Calculated properties

When cadmium replacing zirconium in zirconium disilicide (space group Cmcm) (chemical potentials bounded by the elemental phases or spontaneous vacancy formation, competing compounds not considered) is calculated with RPBE on r2SCAN geometries (remark: not checked against measurements), the solution energy (Zr-rich, Cd from bulk Cd) is 4.31 eV and the solution energy (Si-rich, Cd from bulk Cd) is 2.65 eV.
We ran PBEsol ΔSCF on r2SCAN geometries on a gallium–lithium defect pair (Ga_As–Li_i) in gallium arsenide (charge -1, atom: Li with 7 Ga at 2.43 to 2.94 Å and 3 As at 2.56 Å, part of the defect) (remark: such values missed their lab check, which had only other elements; one k-point can split like atoms by about 0.3 eV; less sure, as charge may have moved towards the hole) and found that its core-level Li 1s binding-energy shift (relative to Li on Ga's site at charge -2) is 1.94 eV.
We ran rev-vdW-DF2//r2SCAN+rVV10 on the reaction AsHC(CH3)3* → AsH* + H* + CH2C(CH3)2(g) (β-hydride elimination; the group's β H atom goes to a surface Ge atom that is two bonds from its site) at the two atoms of one dimer (Ge-AsHC(CH3)3 and Ge-H) on otherwise clean Ge(001)-2×1 (2.56 nm² cell) (remark: not checked against measurements; a lower path may exist) and found that its activation barrier is 2.18 eV and its reverse barrier (from the adsorbed products) is 1.37 eV.
When a Si atom (in Cl5Si2; bonded to 2 Cl and Si, and to O of the surface) of the adsorbed product of the step O-H* + Si2Cl6 → O-Si(SiCl3)Cl2* + HCl (SiCl3 = trichlorosilyl) on amorphous Al2O3 with 7.2 OH per nm² (coverage 0.90 per nm²) is calculated with r2SCAN ΔSCF on r2SCAN+rVV10 geometries (remark: not checked against measurements; one small patch, and a learned potential made the glass; the surface is metastable, as it has a lower form; the product may have lower forms), the core-level Si 2p3/2 binding-energy shift (relative to Si bonded to 3 Cl and Si in gaseous Si2Cl6) is -1.83 eV, the initial-state part of the Si 2p3/2 shift (relative to Si bonded to 3 Cl and Si in gaseous Si2Cl6) is -1.21 eV and the final-state (screening) part of the Si 2p3/2 shift (relative to Si bonded to 3 Cl and Si in gaseous Si2Cl6) is -0.62 eV.
When Si2H6* → 2 SiH3* on (CH3)3CN-precovered Mo(110) (1.7 (CH3)3CN/nm²) (in-plane cell area 1.75 nm²) is calculated with rev-vdW-DF2 (remark: this method missed its lab check on clean surfaces' barriers; the path may rise further; only an estimate, as no saddle converged; further bonds break past the saddle), the energy of the transition state relative to the gas-phase reactant is 0.14 eV.
We ran GGA-PBEsol on the step running along the [1-12] direction on the (110) facet of iridium (space group Fm-3m) (average over 7-fold coordinated Ir atoms (neighbors within 3.25 Å) on the stepped (13 11 -1) surface with 13.3 Å wide terraces and unreconstructed single-layer steps) and found that its outward displacement from the bulk site (normal to the vicinal surface) is -0.14 Å, its mean change in its bond lengths from the bulk is -2.5 % and its centre of its occupied d states (relative to the Fermi level) is -2.97 eV.
We ran harmonic transition-state theory on RPBE//rev-vdW-DF2 on the reaction HCHO* → HCO* + H* on Ru(0001) precovered with 2.9 CH2CHCH2 per nm² (1.02 nm² cell) (remark: an adsorbed state may be short-lived) and found that its log10 of the backward rate constant in s⁻¹ (300 °C, per site at unit coverages) is 9.0.
We ran r2SCAN+rVV10 on a rearranged form of amorphous HfO2 with F, after adsorbing 5.0 HF per nm² (1.20 nm² cell) (remark: a rebuilt layer, which a real surface needn't reach; from a provisional projection; one patch of a glass that a learned potential made) and found that its mean F-Hf ICOHP (added F bonded to 1 Hf) is -7.02 eV and its mean F-Hf bond order ICOBI (added F bonded to 1 Hf) is 0.81.
We ran HISS on an antimony–carbon defect pair (Sb_Si–C_i) in silicon (overall spin moment 1 μB when the defect charge is 0, 0 μB when it is -1) and found that its mass-weighted displacement ΔQ between the charge states (0/-1) is 3.82 amu^½ Å and its largest displacement of an atom between the charge states (0/-1) is 0.31 Å.
When a CuInP2S6-type CuBiP2S6 monolayer (nonpolar reference, at the polar phase's lattice) is calculated with GGA-PBEsol (remark: not checked against measurements), the energy relative to the polar form is 207.43 meV per 10-atom cell.
We ran HSE06 on r2SCAN geometries on a Ga atom (bonded to 5 O; 3.78 Å from the defect) at an O vacancy holding two H (charge 0; as two H on metals; the missing O was bonded to 3 Ga; nearest metals Ga at 1.8 Å, Ga at 1.9 Å, Ga at 2.0 Å, Ga at 2.8 Å and Ga at 3.2 Å) in amorphous-phase Ga2O3 (remark: such values missed their lab check; a learned potential made the glass) and found that its quadrupole coupling C_Q of ⁷¹Ga is -16.1 MHz.
When gaseous Ti(OEt)2 (name: diethoxotitanium) is calculated with binary-encounter-Bethe (BEB) theory on G0W0 levels//ωB97X-D3(BJ) (remark: not checked against measurements), the electron-impact ionization rate coefficient (Maxwellian electrons, kT = 2 eV) is 9.5e-16 m³/s, the electron-impact ionization rate coefficient (Maxwellian electrons, kT = 3 eV) is 5.6e-15 m³/s, the electron-impact ionization rate coefficient (Maxwellian electrons, kT = 5 eV) is 3e-14 m³/s and the electron-impact ionization rate coefficient (Maxwellian electrons, kT = 10 eV) is 1.4e-13 m³/s.
We ran LDA on (Zn, W) co-doped monoclinic Hf0.5Zr0.5O2 (P21/c) with 6.25% Zn and 6.25% W on the cation sites (zero pressure, one Hf14Zr14Zn2W2O64 SQS) (remark: not checked against measurements) and found that its mean optical permittivity is 5.32.
When an O atom (bonded to 2 Ga at 1.83 to 1.87 Å and 1 Zn at 2.04 Å; 2.1 Å from the defect's centre; 2.2 Å into the amorphous InGaZnO4 from the interface) at an O vacancy (charge +2; 3.9 Å into the amorphous InGaZnO4 from the interface) in a stack of amorphous Al2O3 on an amorphous InGaZnO4 substrate is calculated with r2SCAN ΔSCF on HSE06 geometries (remark: atoms' shifts narrowly missed their lab check; one small model of the interface; includes a wider rearrangement of the stack; an unsure alignment), the core-level O 1s binding-energy shift (relative to the mean line inside the amorphous InGaZnO4 without the defect) is 0.96 eV.
We ran r²SCAN on Si-doped polar orthorhombic (Pca2_1) Hf0.5Zr0.5O2 with Si on 3.12% of the cation sites and uncompensated vacancies on 3.12% of the O sites (unstressed, a single quasi-random Zr16Hf15SiO62 supercell, uniform P reversal in which polar and spacer layers trade places) (remark: the same calculation in r2SCAN+rVV10 missed its lab check; real films switch at far lower fields) and found that its intrinsic coercive field from the path's steepest slope (forward) is 23.1 MV/cm and its intrinsic coercive field from the path's steepest slope (backward) is 13.5 MV/cm.
We ran LAK on r2SCAN geometries on an O atom (neighbours Ga at 1.85 Å (which has 4 O), Ga at 1.88 Å (5 O), Ga at 1.93 Å (4 O); 2.61 Å from the defect) at an O vacancy (charge 0; the missing O was bonded to 2 Ga and 1 Zn; nearest metals Ga at 1.4 Å, Zn at 1.7 Å, Ga at 1.8 Å, Zn at 3.3 Å and Ga at 3.5 Å) in amorphous Ga-Zn-O with Ga:Zn = 2:1 (remark: such values missed their lab check; a learned potential made the glass) and found that its quadrupole coupling C_Q of ¹⁷O is 4.61 MHz and its field-gradient asymmetry η is 0.29.